Computed values

The (001) surface of NaMoF6 (Fm-3m) (8.3 Å film) was studied in SCAN+rVV10, where its magnetization M equals 0.12 Bohr magnetons per atom.

Within DFT-PBEsol, the (110) surface of Fe6CoPt2Ni (P4mm) (7.7 Å film) is found to have a magnetization M of 1.97 Bohr magnetons per atom.

Fe₂Sr₂BaO₆(101) surface (No. 139) (11.3 Å slab) was studied in DFT-PBEsol (remark: not the ground state), where its magnetization M equals 0.76 Bohr magnetons per atom.

wolframite-type iron tungstate(001) surface (9.8 Å slab) was studied in DFT-PBEsol, where its magnetization M equals 0.67 Bohr magnetons per atom.

Ni₅Ge(010) surface (No. 65) (15.5 Å slab) was studied in hybrid DFT (HSE06) (remark: doubtful: the cells may be in different spin or electronic states, so their differences needn't come from the stated change), where its magnetization M equals 0.47 Bohr magnetons per atom.

CoTa₅(100) surface (No. 12) (4.8 Å slab) was studied in hybrid DFT (HSE06), where its magnetization M equals 0.46 Bohr magnetons per atom.

SnNi₂Ce₂(001) surface (No. 71) (3.9 Å slab) was studied in PBEsol+SOC, where its magnetization M equals 0.40 Bohr magnetons per atom.

Al₂PdMn (No. 123) was studied in DFT (LDA), where its magnetization M equals 0.47 Bohr magnetons per atom.

GaCoIrSc(110) surface (No. 216) (10.7 Å slab) was studied in DFT (LDA), where its magnetization M equals 0.02 Bohr magnetons per atom.

NiRhFeMo(100) surface (No. 119) (9.1 Å slab) was studied in DFT (r2SCAN) (remark: doubtful), where its magnetization M equals 0.66 Bohr magnetons per atom.

Within DFT (r2SCAN), Cu₅Ni₄(101) surface (No. 139) (9.5 Å slab) is found to have a magnetization M of 0.23 Bohr magnetons per atom.

Within DFT (r2SCAN), Co₃Ta(101̄0) surface (No. 194) (8.8 Å slab) is found to have a magnetization M of 0.67 Bohr magnetons per atom.

delafossite CuSmO₂(112̄0) surface (3.6 Å slab) was studied in DFT (r2SCAN), where its magnetization M equals 1.25 Bohr magnetons per atom.

A slab model of the (010) surface of NiSc₂As (ca. 9 Å thick, in the ordered crystal's own setting, outermost Ni sites occupied by Pd) was studied in hybrid DFT (HSE06), where its magnetization M equals 0.08 Bohr magnetons per atom.

Within HSEsol, the (001) surface of PuSb (Fm-3m) (12.3 Å film) is found to have a magnetization M of 2.50 Bohr magnetons per atom.

Within hybrid DFT (HSE06), the (001) surface of CoPd2 (I4/mmm) (11.1 Å film) is found to have a magnetization M of 0.95 Bohr magnetons per atom.